N_O–Na_Zn in wurtzite zinc(II) oxide (C3v-symmetric defect, net charge -1) was studied in r2SCAN, where its mean distance from N to 3 Zn neighbours (for the defect's N) equals 1.921 Å and its net spin moment equals 1 μB.